Calculated properties

| Formula | Space group | Case | Functional | Mean bond length d_O–Si from the defect O to its 2 nearest Si atoms (64-atom host supercell, 1×1×1 k-mesh) [Å] | Mean bond length d_N–Si from the defect N to its 2 nearest Si atoms (64-atom host supercell, 1×1×1 k-mesh) [Å] |
|---|---|---|---|---|---|
| diamond cubic Si | Fd-3m | N on Si's site next to interstitial O, charge +1, Cs symmetry | RPBE at r²SCAN's lattice | 1.642 | 1.956 |